Simulation summary

Compound	Symmetry	Case	Method	Remark	Mean atomic volume [A^3/atom]
TaCrSrBaO₆	F-43m	at 8 GPa	HSE12	not the ground state	12.1
GaIn₃P₃As	Pm	-0.75% biaxial strain in the (001) plane	DFT-r2SCAN	-	24.7
HgPb₃Se₂Te₂	R3m	-	DFT-r2SCAN	-	30.9
Al2NP	R3m	-	rev-vdW-DF2	-	15.3